Task: estimate the HSE result for orthorhombic Cd3 S1 Se4 Zn2 in Imm2 ((001) in-plane biaxial strain of -0.75%).
Answer: a-axis length 4.137 Å, lattice parameter b 20.80 Å, unit-cell edge length c 5.972 Å, theoretical density 5.272 g/cm^3, average nearest-neighbour interatomic distance 2.496 Å and minimum first-shell coordination distance d_min of Zn 2.463 Å

Task: estimate the vdW-DF2 result for rhombohedral C1 N1 O1 Rb1 in R3m.
Answer: atomic volume 23.2 Å³ per atom